DFT results

crystal & space group & theory & minimum first-shell distance around Te [angstrom] & distance from tellurium to the furthest atom in its first coordination sphere [angstrom] \\
\hline
Cs2Hg2Te3 & C2/m & HSE06 & 2.823 & 3.048 \\
Ba3SrPd4Te4 & C2 & r²SCAN & 2.684 & 2.730 \\
Au2Co2TeO6 & C2/m & r²SCAN & 1.908 & 1.983 \\